Compound; Symmetry; Case; Theory; Remark; Result
PuNiGa; #157; Ca_{Pu}, on 1 of 9 sublattice sites; GGA-PBEsol; not the ground state; "electronic DOS in a window of about ±0.4 eV centered on the Fermi energy 2.032 states/eV per atom; spin polarisation near the Fermi level 70.94 %; net μ_spin per cell 39.88 μ_B; maximum local spin moment 4.589 μ_B"
Pd₇Cu₅; #12; -; MEAM (force field); -; "polycrystalline shear modulus in the Voigt-Reuss-Hill approximation 37.71 GPa; Hill Young's modulus E_H 105.0 GPa; ν_H 0.393; longitudinal sound speed in the polycrystalline material 4.348 km/s; transverse elastic wave velocity in the polycrystal 1.828 km/s; Debye temperature (elastic) 261.5 K"
ThNp₃O₄Se₄; #107; -; MACE-MPA-0 (machine-learned potential); -; volume per atom 18.1 Å³/atom
LaNiRuGe₂; #119; neutral Ru_{Ge}, supercell of 25 atoms; r²SCAN; -; electronic DOS in a window of about ±0.4 eV centered on the Fermi energy 0.624 states/eV per atom